DFT results

According to band alignment in G0W0 (on r2SCAN's bands), the (10-1) surface of alpha-SrSiO3 (C2/c) (against: Si) has a conduction band discontinuity ΔE_c relative to Si from one-shot GW of 3.29 eV, a VBO relative to Si (G0W0, positive for a VBM below that of Si) of 3.24 eV and a G0W0 min(CBO, VBO) vs. Si of 3.24 eV.